Compound & Space group & Case & Functional & Result \\
\hline
antifluorite Be$_2$C & - & under uniaxial strain of -0.8% in the [111] direction & PET-OMAD-S+D3(BJ) (machine-learned potential) & energy relative to the unstrained cell 0.622 meV/atom; uniaxial stress, positive in tension -3.876 GPa \\
wurtzite GaN & P63mc & -2% biaxial strain in the (0001) plane & GFN1-xTB (tight binding) & energy relative to the unstrained cell 7.234 meV/atom; mean in-plane stress, positive in tension -4.610 GPa \\
chalcopyrite NaPN2 & I-42d & +1.5% biaxial strain in the (001) plane & DFT (PBEsol) & energy relative to the unstrained cell 3.080 meV/atom; mean in-plane stress, positive in tension 3.080 GPa \\
antifluorite Li$_2$Se & Fm$\bar{3}$m & under uniaxial strain of -1% in the [111] direction & PET-MAD-S 1.6 (machine-learned potential) & energy relative to the unstrained cell 0.339 meV/atom; uniaxial stress, positive in tension -0.657 GPa \\
ZrSiC$_2$ & P3m1 & -1.5% biaxial strain parallel to (0001) & r2SCAN meta-GGA & energy relative to the unstrained cell 4.845 meV/atom; mean in-plane stress, positive in tension -3.875 GPa \\
InGaAlN3 & P3m1 & -2.4% biaxial strain in the (0001) plane & PET-MAD-S 1.6+D3(BJ) (machine-learned potential) & energy relative to the unstrained cell 17.89 meV/atom; mean in-plane stress, positive in tension -10.06 GPa \\
BaCu$_2$Se$_2$ & I4/mmm & -0.5% biaxial strain parallel to (001) & r2SCAN meta-GGA & energy relative to the unstrained cell 0.420 meV/atom; mean in-plane stress, positive in tension -0.513 GPa \\
SnSi5 & I-4m2 & +1.5% biaxial strain in the (001) plane & PET-MAD-S 1.6 (machine-learned potential) & energy relative to the unstrained cell 3.906 meV/atom; mean in-plane stress, positive in tension 1.843 GPa \\
KF & Fm$\bar{3}$m & -1% biaxial strain parallel to (001) & PBEsol+D3 & energy relative to the unstrained cell 1.387 meV/atom; mean in-plane stress, positive in tension -0.880 GPa \\
CsAu & Pm$\bar{3}$m & -1% biaxial strain parallel to (001) & PBEsol+D3(BJ) & energy relative to the unstrained cell 0.411 meV/atom; mean in-plane stress, positive in tension -0.197 GPa \\
Ga2AlBN4 & P-42m & +2.25% biaxial strain in the (001) plane, other dimensions held & PET-OMat-S+D3(BJ) (machine-learned potential) & energy relative to the unstrained cell 14.74 meV/atom; mean in-plane stress, positive in tension 10.35 GPa \\
rhombohedral KNbO3 & R3m & -2.25% biaxial strain in the (0001) plane & LAK & energy relative to the unstrained cell 13.31 meV/atom; mean in-plane stress, positive in tension -6.798 GPa \\